First-principles data

When 3-hexyne adsorbed on α-cristobalite SiO2(101) with 4.9 single silanols per nm² (coverage 0.61 per nm², intact) is calculated with r2SCAN+rVV10, the shortest nonbonded C···H distance between adsorbate C and surface H is 2.12 angstrom.
We ran r2SCAN+rVV10 on 3-hexyne adsorbed on diamond(100)-(2×1), with one H on each dimer atom (coverage 0.99 per nm², intact) and found that its shortest nonbonded C···H distance between adsorbate C and surface H is 2.75 angstrom.
We ran r2SCAN+rVV10 on C2H4 adsorbed on TiN(111), with a full layer of O in the places of the next N, and H on one O in three (coverage 1.08 per nm², intact) (remark: an idealized termination) and found that its shortest nonbonded C···H distance between adsorbate C and surface H is 2.23 angstrom, its largest Δr(C–C) upon adsorption is 0.005 angstrom and its largest change in carbon-hydrogen bond length on adsorption is 0.002 angstrom.
We ran r2SCAN+rVV10 on benzene adsorbed on Si(100)-(2×1), with one H on each dimer atom (coverage 0.85 per nm², intact) and found that its shortest nonbonded C···H distance between adsorbate C and surface H is 2.83 angstrom.
When benzene adsorbed on amorphous Al2O3 with 7.2 OH per nm² (coverage 0.90 per nm², intact) is calculated with r2SCAN+rVV10 (remark: one small patch, and a learned potential made the glass; the surface is metastable, as it has a lower form), the shortest nonbonded C···H distance between adsorbate C and surface H is 2.18 angstrom.
When benzene adsorbed on amorphous Si2N2O with 1.7 NH2, 3.4 OH and 3.4 NH per nm² (coverage 0.85 per nm², intact) is calculated with r2SCAN+rVV10 (remark: one small patch, and a learned potential made the glass; the surface is metastable, as it has a lower form), the shortest nonbonded C···H distance between adsorbate C and surface H is 2.44 angstrom.
We ran r2SCAN+rVV10 on aniline adsorbed on 4H-SiC(0001), with one H on each top Si atom (coverage 1.02 per nm², intact) and found that its shortest nonbonded C···H distance between adsorbate C and surface H is 2.83 angstrom.
We ran r2SCAN+rVV10 on Ta(NMe2)5 adsorbed on θ-TaN(0001), with a full layer of NH in the places of the next N (coverage 1.12 per nm², intact) (remark: an idealized termination) and found that its shortest nonbonded C···H distance between adsorbate C and surface H is 2.48 angstrom and its largest change in tantalum-nitrogen bond length on adsorption is 0.010 angstrom.
When C2H6 adsorbed on Si0.5Ge0.5(100), with OH on each dimer's Si and H on its Ge, on alternate sides of the row (coverage 0.82 per nm², intact) is calculated with r2SCAN+rVV10 (remark: one random arrangement of the alloy), the shortest nonbonded C···H distance between adsorbate C and surface H is 2.33 angstrom, the largest change in carbon-hydrogen bond length on adsorption is 0.005 angstrom and the largest Δr(C–C) upon adsorption is -0.001 angstrom.
When ZrCp(NMe2)3 adsorbed on β-Si3N4(0001) with 6.0 OH and 6.0 NH per nm² (coverage 0.67 per nm², intact) is calculated with r2SCAN+rVV10 (remark: the surface is metastable, as it has a lower form; at best metastable, as a reacted form is lower in r2SCAN+rVV10), the shortest nonbonded C···H distance between adsorbate C and surface H is 2.14 angstrom, the largest change in zirconium-carbon bond length on adsorption is 0.100 angstrom, the largest change in zirconium-nitrogen bond length on adsorption is -0.015 angstrom and the largest change in carbon-nitrogen bond length on adsorption is 0.013 angstrom.
We ran r2SCAN+rVV10 on CO on Ge(100)(2×1) with a single OH and a single H on each dimer, the OH groups aligned on one side of the row (coverage 0.78 per nm², intact) (remark: at best metastable, as a reacted form is lower in r2SCAN+rVV10) and found that its shortest nonbonded C···H distance between adsorbate C and surface H is 2.27 angstrom and its largest change in carbon-oxygen bond length on adsorption is -0.002 angstrom.